Simulation summary

compound	space group	system	method	result
tetragonal Ta$_4$Co$_5$As$_5$	#82	$\mathrm{P_{As}}$, on the 8g position, fractional coordinates 0.09, 0.21, 0.75	HSE06	(+/0) CTL above the VBM 1.01 eV; donor ionization energy (+/0) 0.87 eV
Ni5Pt2	C2/m	(001) surface, ending in Ni over Ni and Pt	r²SCAN	magnetic moment within the atomic spheres of the uppermost Ni atoms 1.10 μB; magnetic moment within the atomic spheres of the uppermost Pt atoms 0.35 μB
M'-type LuTaO$_4$	-	$\mathrm{Lu_{i}}$, in the growth regime where the defect forms most readily	r²SCAN with HSE06 band edges	defect formation energy E^f for a mid-gap Fermi level 2.37 eV
PdSe$_{1.5}$S$_{0.5}$	#61	configurationally random alloy	r²SCAN+rVV10	mean nearest-neighbour Pd–S distance 2.35 Å; mean nearest-neighbour Pd–Se distance 2.45 Å; ⟨d$_{NN}$(S–S)⟩ 2.11 Å; mean nearest-neighbour S–Se distance 2.25 Å; ⟨d$_{NN}$(Se–Se)⟩ 2.38 Å